Calculated properties

Q: What does r2SCAN+U+rVV10 give for Mn$_{3}$ScO$_{6}$ in P1?
A: The magnetic moment is 0.0 μB/atom.

Task: estimate the GGA-PBE result for lead cobalt tungstate in R3.
Answer: magnetic moment 0.0 μB/atom

Q: What does r²SCAN give for full-Heusler Ir$_{2}$MnAl?
A: The magnetic moment is 0.0 μB/atom.

Task: estimate the r2SCAN+rVV10 result for CsYCdSe$_{3}$ in Cmcm.
Answer: magnetic moment 0.0 μB/atom

Q: What does r²SCAN give for Ba2(BO3)Br in P-3m1?
A: The magnetic moment is 0.0 μB/atom.

Q: What does GGA-PBE give for LiMgSn in F-43m?
A: The magnetic moment is 0.0 μB/atom.

Q: What does r2SCAN+rVV10 give for NaMg$_{3}$AlS$_{5}$ in P1?
A: The magnetic moment is 0.0 μB/atom.

Q: What does r²SCAN give for BeCN2 in Pnma?
A: The magnetic moment is 0.0 μB/atom.

Q: What does r²SCAN give for Li$_{3}$Ni$_{3}$In$_{2}$ in I-42d?
A: The magnetic moment is 0.1 μB/atom.

Q: What does r2SCAN+rVV10 give for Ta$_{3}$SI$_{7}$ in P6$_{3}$mc?
A: The magnetic moment is 0.0 μB/atom.

Q: What does GGA-PBE give for Zr$_{2}$Ir$_{2}$SnSe in I-42d?
A: The magnetic moment is 0.0 μB/atom.

Task: estimate the GGA-PBE result for LaAlHfO$_{5}$ in C2/c.
Answer: magnetic moment 0.0 μB/atom